First-principles data

Compound; Method; Remark; Result
amorphous Si73C27 at 2.199 g/cm³; r²SCAN+rVV10; a learned potential made the glass; "harmonic lattice specific heat CV at 500 K 0.916 J/(g K); harmonic lattice specific heat CV at 600 K 0.953 J/(g K)"
amorphous titanium zirconium lanthanum oxide (Zr/(Ti+Zr+La) = 0.32, La/(Ti+Zr+La) = 0.18); r²SCAN+rVV10; a learned potential made the glass; "harmonic lattice specific heat CV at 100 K 0.195 J/(g K); harmonic lattice specific heat CV at 150 K 0.306 J/(g K); harmonic lattice specific heat CV at 200 K 0.392 J/(g K); harmonic lattice specific heat CV at 250 K 0.456 J/(g K); harmonic lattice specific heat CV at room temperature 0.503 J/(g K); harmonic lattice specific heat CV at 400 K 0.562 J/(g K)"
amorphous As46Si21Se33; r²SCAN+rVV10; a learned potential made the glass; "harmonic lattice specific heat CV at 100 K 0.222 J/(g K); harmonic lattice specific heat CV at 150 K 0.278 J/(g K); harmonic lattice specific heat CV at 200 K 0.311 J/(g K); harmonic lattice specific heat CV at 250 K 0.330 J/(g K); harmonic lattice specific heat CV at room temperature 0.342 J/(g K); harmonic lattice specific heat CV at 400 K 0.356 J/(g K)"
amorphous titanium zinc barium tantalum oxide (Zn/(Ti+Zn+Ba+Ta) = 0.31, Ba/(Ti+Zn+Ba+Ta) = 0.15, Ta/(Ti+Zn+Ba+Ta) = 0.09); r²SCAN+rVV10; a learned potential made the glass; "harmonic lattice specific heat CV at 500 K 0.552 J/(g K); harmonic lattice specific heat CV at 600 K 0.570 J/(g K)"
a-Se-Sn (13 at.% Sn, balance Se); r²SCAN+rVV10; a learned potential made the glass; "harmonic lattice specific heat CV at 100 K 0.217 J/(g K); harmonic lattice specific heat CV at 150 K 0.252 J/(g K); harmonic lattice specific heat CV at 200 K 0.269 J/(g K); harmonic lattice specific heat CV at 250 K 0.278 J/(g K); harmonic lattice specific heat CV at room temperature 0.283 J/(g K); harmonic lattice specific heat CV at 400 K 0.289 J/(g K)"
a-SiLaON (29.3 at.% Si, 6.9 at.% La, 53.6 at.% O and 10.2 at.% N); r²SCAN+rVV10; a learned potential made the glass; "harmonic lattice specific heat CV at 500 K 0.719 J/(g K); harmonic lattice specific heat CV at 600 K 0.763 J/(g K)"
a-Te-Ge-Sn (36 at.% Ge and 5 at.% Sn, balance Te); r²SCAN+rVV10; a learned potential made the glass; "harmonic lattice specific heat CV at 100 K 0.186 J/(g K); harmonic lattice specific heat CV at 150 K 0.208 J/(g K); harmonic lattice specific heat CV at 200 K 0.218 J/(g K); harmonic lattice specific heat CV at 250 K 0.223 J/(g K); harmonic lattice specific heat CV at room temperature 0.226 J/(g K); harmonic lattice specific heat CV at 400 K 0.228 J/(g K)"
amorphous silicon sodium oxide (Si0.76Na0.24O1.64); r²SCAN+rVV10; "a learned potential made the glass; the cells have voids"; "harmonic lattice specific heat CV at 500 K 0.995 J/(g K); harmonic lattice specific heat CV at 600 K 1.05 J/(g K)"
amorphous hafnium silicon niobium oxide (Si/(Hf+Si+Nb) = 0.25, Nb/(Hf+Si+Nb) = 0.17); r²SCAN+rVV10; a learned potential made the glass; "harmonic lattice specific heat CV at 500 K 0.416 J/(g K); harmonic lattice specific heat CV at 600 K 0.433 J/(g K)"
amorphous silicon boron aluminum oxide (B/(Si+B+Al) = 0.45, Al/(Si+B+Al) = 0.05); r²SCAN+rVV10; "a learned potential made the glass; the cells have voids"; "harmonic lattice specific heat CV at 100 K 0.293 J/(g K); harmonic lattice specific heat CV at 150 K 0.445 J/(g K); harmonic lattice specific heat CV at 200 K 0.577 J/(g K); harmonic lattice specific heat CV at 250 K 0.691 J/(g K); harmonic lattice specific heat CV at room temperature 0.791 J/(g K); harmonic lattice specific heat CV at 400 K 0.948 J/(g K)"
amorphous Ta73Hf19La8 oxide; r²SCAN+rVV10; a learned potential made the glass; "harmonic lattice specific heat CV at 500 K 0.342 J/(g K); harmonic lattice specific heat CV at 600 K 0.354 J/(g K)"
amorphous tantalum aluminum oxide (Ta0.85Al0.15O2.35); r²SCAN+rVV10; a learned potential made the glass; "harmonic lattice specific heat CV at 500 K 0.373 J/(g K); harmonic lattice specific heat CV at 600 K 0.387 J/(g K)"
amorphous titanium lead oxide (Pb/(Ti+Pb) = 0.4); r²SCAN+rVV10; a learned potential made the glass; "harmonic lattice specific heat CV at 500 K 0.426 J/(g K); harmonic lattice specific heat CV at 600 K 0.439 J/(g K)"
amorphous silicon aluminum lithium oxide (Al/(Si+Al+Li) = 0.33, Li/(Si+Al+Li) = 0.08); r²SCAN+rVV10; "a learned potential made the glass; the cells have voids"; "harmonic lattice specific heat CV at 500 K 1.01 J/(g K); harmonic lattice specific heat CV at 600 K 1.08 J/(g K)"
amorphous Al45Si35Ti13Ba7 oxide; r²SCAN+rVV10; a learned potential made the glass; "harmonic lattice specific heat CV at 100 K 0.239 J/(g K); harmonic lattice specific heat CV at 150 K 0.376 J/(g K); harmonic lattice specific heat CV at 200 K 0.492 J/(g K); harmonic lattice specific heat CV at 250 K 0.588 J/(g K); harmonic lattice specific heat CV at room temperature 0.665 J/(g K); harmonic lattice specific heat CV at 400 K 0.777 J/(g K)"
a-Hf-Si-O (cation ratio Hf:Si = 73:27); r²SCAN+rVV10; a learned potential made the glass; "harmonic lattice specific heat CV at 100 K 0.129 J/(g K); harmonic lattice specific heat CV at 150 K 0.192 J/(g K); harmonic lattice specific heat CV at 200 K 0.243 J/(g K); harmonic lattice specific heat CV at 250 K 0.283 J/(g K); harmonic lattice specific heat CV at room temperature 0.313 J/(g K); harmonic lattice specific heat CV at 400 K 0.355 J/(g K)"
a-Se-S-In (31 at.% S and 8 at.% In, balance Se); r²SCAN+rVV10; a learned potential made the glass; "harmonic lattice specific heat CV at 100 K 0.247 J/(g K); harmonic lattice specific heat CV at 150 K 0.295 J/(g K); harmonic lattice specific heat CV at 200 K 0.322 J/(g K); harmonic lattice specific heat CV at 250 K 0.337 J/(g K); harmonic lattice specific heat CV at room temperature 0.346 J/(g K); harmonic lattice specific heat CV at 400 K 0.356 J/(g K)"
amorphous Ge30Sb18Te52; r²SCAN+rVV10; a learned potential made the glass; "harmonic lattice specific heat CV at 100 K 0.184 J/(g K); harmonic lattice specific heat CV at 150 K 0.205 J/(g K); harmonic lattice specific heat CV at 200 K 0.214 J/(g K); harmonic lattice specific heat CV at 250 K 0.218 J/(g K); harmonic lattice specific heat CV at room temperature 0.221 J/(g K); harmonic lattice specific heat CV at 400 K 0.223 J/(g K)"
a-Se-Ge-Si (30 at.% Ge and 28 at.% Si, balance Se); r²SCAN+rVV10; a learned potential made the glass; "harmonic lattice specific heat CV at 100 K 0.226 J/(g K); harmonic lattice specific heat CV at 150 K 0.287 J/(g K); harmonic lattice specific heat CV at 200 K 0.323 J/(g K); harmonic lattice specific heat CV at 250 K 0.345 J/(g K); harmonic lattice specific heat CV at room temperature 0.359 J/(g K); harmonic lattice specific heat CV at 400 K 0.374 J/(g K)"
amorphous aluminum zirconium oxide (Al0.84Zr0.16O1.58); r²SCAN+rVV10; a learned potential made the glass; "harmonic lattice specific heat CV at 500 K 0.868 J/(g K); harmonic lattice specific heat CV at 600 K 0.912 J/(g K)"
a-Ge-Se-Sb (39 at.% Se and 12 at.% Sb, balance Ge); r²SCAN+rVV10; a learned potential made the glass; "harmonic lattice specific heat CV at 100 K 0.215 J/(g K); harmonic lattice specific heat CV at 150 K 0.257 J/(g K); harmonic lattice specific heat CV at 200 K 0.277 J/(g K); harmonic lattice specific heat CV at 250 K 0.287 J/(g K); harmonic lattice specific heat CV at room temperature 0.293 J/(g K); harmonic lattice specific heat CV at 400 K 0.299 J/(g K)"
a-Si0.217C0.783:H (8 at.% H, ρ = 2.715 g/cm³); r²SCAN+rVV10; a learned potential made the glass; "harmonic lattice specific heat CV at 100 K 0.150 J/(g K); harmonic lattice specific heat CV at 150 K 0.304 J/(g K); harmonic lattice specific heat CV at 200 K 0.463 J/(g K); harmonic lattice specific heat CV at 250 K 0.615 J/(g K); harmonic lattice specific heat CV at room temperature 0.754 J/(g K); harmonic lattice specific heat CV at 400 K 0.983 J/(g K)"
Fe-Co-P metallic glass (21 at.% Co and 20 at.% P, balance Fe); r²SCAN; a learned potential made the glass; "harmonic lattice specific heat CV at 500 K 0.467 J/(g K); harmonic lattice specific heat CV at 600 K 0.473 J/(g K)"
a-SiC0.45N0.217 (ρ = 2.200 g/cm³); r²SCAN+rVV10; a learned potential made the glass; "harmonic lattice specific heat CV at 100 K 0.230 J/(g K); harmonic lattice specific heat CV at 150 K 0.403 J/(g K); harmonic lattice specific heat CV at 200 K 0.549 J/(g K); harmonic lattice specific heat CV at 250 K 0.666 J/(g K); harmonic lattice specific heat CV at room temperature 0.757 J/(g K); harmonic lattice specific heat CV at 400 K 0.881 J/(g K)"